* face-centered cubic copper: DFT (PBEsol) density of states within about 0.2 eV of the Fermi level 0.308 states/eV per atom, mean Fermi velocity 10.72 10⁵ m/s, Young's modulus (Hill average) 168.0 GPa, elastic constant C11 215.8 GPa, elastic constant C12 155.3 GPa, elastic constant C44 101.6 GPa; vs observed: Young's modulus = 117 GPa (bulk material), C11 = 168.3 GPa (fcc), C12 = 121 GPa (fcc, single crystal), C44 = 75 GPa (cubic, single crystal, 298 K)
* monoclinic MoTi₅N₆ (C2/m), -3.6% strain along the [001] axis, no transverse cell relaxation: SCAN density of states within about 0.4 eV of the Fermi level 0.407 states/eV per atom
* orthorhombic Ag₂FBr (Amm2), at a pressure of 8 GPa: DFT (PBEsol) density of states within about 0.2 eV of the Fermi level 0.049 states/eV per atom
* tetragonal VCdBaO₄ (I4mm): DFT-LDA net moment 0.11 μB/atom
* rhombohedral ordered Mg₀.₅Zn₀.₅SnO₃ (R3), under biaxial strain of +2.4% in the (0001) plane: PBE+D3 mean electron mass 0.20 m_e
* rhombohedral CSi₇ (R3), +1.6% biaxial (0001) strain at constant perpendicular cell length: Tersoff (force field) energy relative to the unstrained cell 5.981 meV/atom, mean in-plane stress, positive in tension 3.736 GPa
* monoclinic Bi₂AuAgK₄ (C2/m), under biaxial strain of +0.5% in the (100) plane: DFT (PBEsol) hole mass (harmonic mean over directions) 1.146 m_e, energy relative to the unstrained cell 0.110 meV/atom, mean in-plane stress, positive in tension 0.122 GPa
* rhombohedral MgI₂ (magnesium diiodide) (R-3m), under biaxial strain of -1.5% in the (0001) plane: PBE+D3(BJ) lattice constant a 4.062 Å, lattice constant c 20.71 Å, density 4.681 g/cm³, mean distance to the nearest neighbour 2.896 Å, shortest distance from I to its first shell of neighbours 2.896 Å, longest distance from I to its first shell of neighbours 2.896 Å; vs observed: unstrained MgI2 (P-3m1): density = 4.43 g/cm³ (298 K)
* tetragonal HgCa₃O₄ (P4/mmm): r2SCAN+rVV10 hole mass (harmonic mean over directions) 0.613 m_e
* trigonal AlB₂P₂As (P3m1): GW (G0W0@PBE) calculated smallest direct gap 2.237 eV
* fluorite cadmium difluoride: GW (G0W0@PBE) calculated band gap 5.30 eV; vs observed: band gap = 8.0 eV (approximate)
* monoclinic HfPbH₆ (C2/m), in the unit cell of CaHfH₆: DFT-LDA density of states within about 0.2 eV of the Fermi level 0.104 states/eV per atom